Formula  Space group  Case  experiment  Theory  E$_{form}$ [eV per atom]
HgAg$_{2}$GeTe$_{3}$Se  Cm  -  -  HSE06+D3  -0.12
Zn2BeO3  Cmc21  -  -  r2SCAN+rVV10  -2.10
beta-lithium orthoarsenate  -  -  formation enthalpy -1702.4 kJ/mol (298.15 K)  r2SCAN+rVV10  -2.12
TaBa$_{3}$NaO$_{6}$  R$\bar{3}$c  -  -  DFT (r2SCAN)  -3.00
BiLiGe$_{3}$Te$_{5}$  R3m  -  -  DFT (r2SCAN)  -0.24
Ga2AlSb3  I-4m2  -  -  r2SCAN+rVV10  -0.21
Ba5Ca4Y4Mn4O21  I4/m  -  -  r2SCAN+U  -3.11
NaSi$_{2}$N$_{3}$  Cmc2$_{1}$  -  -  r2SCAN+rVV10  -1.27
Heusler InCu$_{2}$Lu  -  non-spin-polarized  -  DFT (r2SCAN)  -0.35
K2VS2F  P-3m1  -  -  DFT (r2SCAN)  -1.86
Na2TiP2  Ibam  -  -  optB86b-vdW  -0.61
MgP2  P21/c  -  -  DFT (r2SCAN)  -0.48
PbHf$_{2}$  P6$_{3}$/mmc  -  -  DFT (r2SCAN)  -0.05
RhCr$_{3}$N  Pm$\bar{3}$m  non-spin-polarized  -  DFT (r2SCAN)  -0.08
Y$_{2}$O$_{4}$  C2/m  -  -  hybrid DFT (HSE06)  -3.08
BN  F-43m  -  formation enthalpy -266.8 kJ/mol (cubic (c-BN), 298 K, fluorine combustion calorimetry)  DFT (r2SCAN)  -1.32